First-principles data

When TaReOsAl intermetallic in F-43m is calculated with r²SCAN, the shear modulus μ is 126 GPa and the elastic modulus (E) is 328 GPa. When the gallium chromium vanadium oxide GaCrVO₄ in Imma is calculated with r2SCAN+U, the shear modulus μ is 81 GPa and the elastic modulus (E) is 215 GPa. When the tantalum tungsten manganese boride TaW₂Mn₄B₄ in I4/mmm is calculated with PBEsol, the shear modulus μ is 149 GPa and the elastic modulus (E) is 385 GPa. We ran r2SCAN+U on Cr2Mo4O9 in Pbcn and found that its shear modulus μ is 82 GPa and its elastic modulus (E) is 218 GPa. When MnScO3 in Cc is calculated with r²SCAN, the shear modulus μ is 75 GPa and the elastic modulus (E) is 197 GPa. When TaMn7Ni8As8 in F-43m is calculated with r²SCAN, the shear modulus μ is 54 GPa and the elastic modulus (E) is 142 GPa. When SiO in Cmcm is calculated with r2SCAN+rVV10, the shear modulus μ is 53 GPa and the elastic modulus (E) is 124 GPa. When K3AlSb2 in Ibam is calculated with r2SCAN+rVV10, the shear modulus μ is 9 GPa and the elastic modulus (E) is 23 GPa. We ran r2SCAN+U on NiP₂O₆ in C2/c and found that its shear modulus μ is 47 GPa and its elastic modulus (E) is 118 GPa. We ran r2SCAN+U on CaFe2O4-type NaCrTiO₄ and found that its shear modulus μ is 91 GPa and its elastic modulus (E) is 229 GPa. When MoGe2P6 in P-1 is calculated with r2SCAN+rVV10, the shear modulus μ is 87 GPa and the elastic modulus (E) is 212 GPa. When MnFeAl₂ intermetallic in I4/mmm is calculated with r²SCAN, the shear modulus μ is 71 GPa and the elastic modulus (E) is 177 GPa. We ran r²SCAN on D03 Mn₃Si and found that its shear modulus μ is 81 GPa and its elastic modulus (E) is 213 GPa. We ran r²SCAN on MgBe3SiP4 in P63mc and found that its shear modulus μ is 72 GPa and its elastic modulus (E) is 173 GPa. When Co6GaGe in P-6m2 is calculated with r²SCAN, the shear modulus μ is 43 GPa and the elastic modulus (E) is 118 GPa. We ran r2SCAN+rVV10 on TeSeO4 in Pmc21 and found that its shear modulus μ is 14 GPa and its elastic modulus (E) is 36 GPa. When Cu2ZnGeTe3S in Cm is calculated with r2SCAN+rVV10, the shear modulus μ is 28 GPa and the elastic modulus (E) is 74 GPa. We ran r²SCAN on FeNiSbAs in Pmn2₁ and found that its shear modulus μ is 59 GPa and its elastic modulus (E) is 150 GPa. We ran r2SCAN+U on Ni₃Sb₂O₈ in Cm and found that its shear modulus μ is 41 GPa and its elastic modulus (E) is 98 GPa. We ran r2SCAN+rVV10 on SeO2 in Cccm and found that its shear modulus μ is 8 GPa and its elastic modulus (E) is 21 GPa. When the vanadium manganese gallium nitride V₃MnGa₂N₂ in P6₃/mmc is calculated with r²SCAN, the shear modulus μ is 100 GPa and the elastic modulus (E) is 248 GPa. When the manganese titanium nitride MnTi₃N₄ in Pm-3m is calculated with PBEsol, the shear modulus μ is 184 GPa and the elastic modulus (E) is 454 GPa. We ran PBEsol on SmS in Fm-3m and found that its shear modulus μ is 44 GPa and its elastic modulus (E) is 116 GPa. In experiments on it, the shear modulus is 36.5 GPa (NaCl type, polycrystal) and the Young's modulus is 88.18 GPa (NaCl type, polycrystal). When the scandium palladium hydride Sc₇Pd₃H₈ in P4/mmm is calculated with r²SCAN, the shear modulus μ is 53 GPa and the elastic modulus (E) is 137 GPa.